DFT results

According to AM05, Mn2Fe2PdNi3 [Pmmm] has an electronic density of states near the Fermi level (within about 0.2 eV) of 1.097 states/eV per atom, a spin polarization near the Fermi level of -46.40 % and a maximum local spin moment of 3.226 μ_B.